Calculated properties

According to r2SCAN, LiLaCd2 [Fm-3m] has a magnetic moment per atom of 0.00 μB/atom.
According to PBEsol, LiSr2Rh [Fm-3m] has a magnetic moment per atom of 0.00 μB/atom.
According to r2SCAN, Y₂Ag [#139] has a magnetic moment per atom of 0.00 μB/atom.
At the HSE06 level, AsPO₄ [#4] shows a magnetic moment per atom of 0.00 μB/atom.